| crystal | space group | case | method | remark | result |
|---|---|---|---|---|---|
| Al<sub>3</sub>B<sub>2</sub>As<sub>4</sub>Sb | R3m | - | HSEsol | - | computed energy band gap 0.00 eV |
| LiBaSb | P6<sub>3</sub>/mmc | - | MVS | - | computed direct gap E<sub>g</sub>,dir 1.503 eV |
| In<sub>2</sub>Ga<sub>2</sub>As<sub>3</sub>Sb | P3m1 | uniaxial strain ∥ [1-100]: +1.6% | LDA | - | E<sub>strained</sub> − E<sub>unstrained</sub> 1.602 meV/atom; uniaxial stress σ (positive in tension) 1.230 GPa |
| MoSnSSe<sub>3</sub> | P3m1 | under 1.5 GPa pressure | optB88-vdW | - | average volume per atom 22.2 Å³/atom |
| CMn2 | P-3m1 | at the lattice parameters of CV2 | HSE06 | without LO-TO splitting | maximum zone-center phonon frequency (no LO-TO splitting) 597 cm-1 |
| MgHg<sub>6</sub>Se<sub>5</sub>Te<sub>2</sub> | R3m | ε<sub>biax</sub> = -2.4% in the (0001) plane | vdW-DF-cx | - | average volume per atom 30.7 Å³/atom |
| ZrTa<sub>5</sub> | P2/m | - | EAM (force field) | - | highest zone-center phonon frequency of the computed cell 209.8 cm-1 |
| TaRh<sub>7</sub> | Fm-3m | - | SCAN | - | average volume per atom 13.9 Å³/atom |
| Sr<sub>2</sub>SnPbSi | Pm | ε<sub>biax</sub> = +1.2% in the (010) plane | optB88-vdW | - | average volume per atom 32.8 Å³/atom |
| Cd<sub>3</sub>HgSTe<sub>3</sub> | P3m1 | - | r2SCAN+D4+SOC | - | formation enthalpy -0.49 eV/atom |
| Ba<sub>6</sub>GeO<sub>8</sub> | Fm-3m | - | DD-r2SCANH | - | computed direct gap E<sub>g</sub>,dir 2.871 eV |
| La<sub>2</sub>PtCu | Amm2 | - | r²SCAN | - | formation enthalpy -0.72 eV/atom |